First-principles data

Sr3CaSb2O (space group No. 71)
functional: a symmetry test for piezoelectricity
abs(d33): 0.0 pC/N
largest squared coupling factor for thickness-extensional (TE) vibration of a plate: 0.0 %
highest effective piezoelectric coefficient d33 along any direction: 0.0 pC/N
largest e33 over all crystal orientations: 0.00 C/m²
maximum piezoelectric voltage constant g33 over all directions: 0 mV m/N
hydrostatic piezoelectric coefficient dh: 0.0 pC/N

Cs2SnS3 (space group No. 63)
functional: a symmetry test for piezoelectricity
abs(d33): 0.0 pC/N
max. k_t²: 0.0 %
largest d33 over all crystal orientations: 0.0 pC/N
largest e33 over all crystal orientations: 0.00 C/m²
maximum effective transverse piezoelectric coefficient e31,f: 0.00 C/m²
maximum piezoelectric voltage constant g33: 0 mV m/N

NaLi4I5 (space group Cmc21)
functional: r2SCAN+rVV10, for one domain at 0 K
abs(d33): 32.5 pC/N

lithium digermanate (space group No. 37)
functional: r2SCAN, for one domain at 0 K
abs(d33): 7.3 pC/N

MgScAl3SiN6 (space group No. 4)
functional: r2SCAN, for one domain at 0 K
abs(d33): 0.0 pC/N

MgZnO2 (space group No. 33)
functional: r2SCAN, for one domain at 0 K
abs(d33): 15.8 pC/N

wurtzite ZnO (space group P63mc)
functional: r2SCAN, for one domain at 0 K
abs(d33): 11.9 pC/N

magnesium dihydride (space group No. 146)
functional: r2SCAN, for one domain at 0 K
abs(d33): 0.4 pC/N

lithium indium disulfide (space group No. 33)
functional: r2SCAN, for one domain at 0 K
abs(d33): 7.8 pC/N

KHoTi2O6 (space group Pmc21)
functional: r2SCAN, for one domain at 0 K
abs(d33): 17.0 pC/N

RbNaSiO3 (space group No. 41)
functional: r2SCAN, for one domain at 0 K
abs(d33): 10.3 pC/N

LiCaLaN2 (space group No. 156)
functional: PBEsol, for one domain at 0 K
abs(d33): 21.5 pC/N

delta-aluminium oxide hydroxide (space group No. 31)
functional: r2SCAN, for one domain at 0 K
abs(d33): 4.9 pC/N

SrMg2Se3 (space group No. 36)
functional: r2SCAN, for one domain at 0 K
abs(d33): 45.1 pC/N

Li7TaO6 (space group R3)
functional: r2SCAN, for one domain at 0 K
abs(d33): 0.0 pC/N

InAlN2 (space group No. 33)
functional: r2SCAN, for one domain at 0 K
abs(d33): 5.4 pC/N

Rb3Nb3O6(BO3)2 (space group P31m)
functional: PBEsol, for one domain at 0 K
abs(d33): 42.1 pC/N

CaSiN2 (space group I-42d)
functional: PBEsol, for one domain at 0 K
abs(d33): 0.0 pC/N

Li2CdGeO4 (space group I-42m)
functional: r2SCAN, for one domain at 0 K
abs(d33): 0.0 pC/N

calcium iodate (space group No. 4)
functional: r2SCAN, for one domain at 0 K
abs(d33): 0.0 pC/N

RbZn2Cl5 (space group No. 157)
functional: r2SCAN, for one domain at 0 K
abs(d33): 23.0 pC/N

NaBaCoH6 (space group No. 129)
functional: a symmetry test for piezoelectricity
abs(d33): 0.0 pC/N
max. k_t²: 0.0 %
largest d33 over all crystal orientations: 0.0 pC/N
largest e33 over all crystal orientations: 0.00 C/m²
maximum effective transverse piezoelectric coefficient e31,f: 0.00 C/m²
maximum piezoelectric voltage constant g33: 0 mV m/N

CsLi3Cl4 (space group No. 119)
functional: r2SCAN, for one domain at 0 K
abs(d33): 0.0 pC/N

cadmium(II) iodate (space group No. 4)
functional: r2SCAN, for one domain at 0 K
abs(d33): 0.0 pC/N

Ba4O3(O2) (space group I4mm)
functional: r2SCAN, for one domain at 0 K
abs(d33): 19.5 pC/N

Li2HgBr4 (space group No. 31)
functional: PBEsol, for one domain at 0 K
abs(d33): 21.0 pC/N

ZnZrO3 (space group R3c)
functional: r2SCAN, for one domain at 0 K
abs(d33): 4.1 pC/N

zirconyl sulphate (space group No. 129)
functional: a symmetry test for piezoelectricity
abs(d33): 0.0 pC/N
max. k_t²: 0.0 %
largest d33 over all crystal orientations: 0.0 pC/N
largest e33 over all crystal orientations: 0.00 C/m²
maximum effective transverse piezoelectric coefficient e31,f: 0.00 C/m²
maximum piezoelectric voltage constant g33: 0 mV m/N

KTa4O9F3 (space group No. 198)
functional: PBEsol, for one domain at 0 K
abs(d33): 0.0 pC/N

KBH4 (space group P63mc)
functional: r2SCAN, for one domain at 0 K
abs(d33): 33.7 pC/N

DyGeBO5 (space group No. 144)
functional: PBEsol, for one domain at 0 K
abs(d33): 2.9 pC/N

BaTaNbO6 (space group No. 7)
functional: r2SCAN, for one domain at 0 K
abs(d33): 4.3 pC/N